DFT results

PdCoGe (P-62m), Mn substituting for Co, 1 in 9 by PBEsol+DMFT (remark: not the ground state) => largest lasting moment of a d shell in the paramagnet 3.791 μB, largest instantaneous moment of a d shell 3.889 μB
Ni2Zn3Ge (Fd-3m, no. 227), Mn substituting for Ni, substitution level 1/8 by PBEsol+DMFT => largest lasting moment of a d shell in the paramagnet 1.920 μB, largest instantaneous moment of a d shell 2.576 μB
La4Ti3O12 (R-3) by PBEsol+DMFT => largest lasting moment of a d shell in the paramagnet 0.028 μB, largest instantaneous moment of a d shell 1.181 μB
MoGaO4 (I4_1md, no. 109) by PBEsol+DMFT => largest lasting moment of a d shell in the paramagnet 0.880 μB, largest instantaneous moment of a d shell 1.657 μB
La2MnIr3P4 (P-4m2, no. 115), neutral Mn antisite on the P site (site 1 of 3), periodic cell with 30 atoms by PBEsol+DMFT => largest lasting moment of a d shell in the paramagnet 2.930 μB, largest instantaneous moment of a d shell 3.229 μB
L12 MnNi3 (Pm-3m), Lu substituting for Mn, 1 in 8 by PBEsol+DMFT => largest lasting moment of a d shell in the paramagnet 3.488 μB, largest instantaneous moment of a d shell 3.659 μB
Fe2Pd6Au (Fmmm, no. 69) by PBEsol+DMFT => largest lasting moment of a d shell in the paramagnet 2.982 μB, largest instantaneous moment of a d shell 3.088 μB
NbFeCoGa (F-43m, no. 216) by PBEsol+DMFT => largest lasting moment of a d shell in the paramagnet 0.593 μB, largest instantaneous moment of a d shell 1.778 μB, mass enhancement of the quasiparticles 1.881